Calculated properties

* Sn2Cu3Ag3 (space group Pm): r2SCAN (remark: doubtful: it includes the strain energy of another functional's geometry) ΔEf 0.08 eV atom⁻¹
* Cs4SnPI3 (space group P-6m2): PBE ΔEf -1.06 eV atom⁻¹